Crystal & Symmetry & Functional & V/N [Å³ per atom] \\
\hline
Yb2ThS4 & I-42d, tetragonal & DFT-r2SCAN & 21.5 \\
CaCuBi & P63/mmc, hexagonal & DFT-r2SCAN & 24.8 \\
SrAl2P2 & P63/mmc, hexagonal & r2SCAN+rVV10 & 22.6 \\
ZnGa2GeO6 & R3, rhombohedral & DFT-HSE06 & 9.7 \\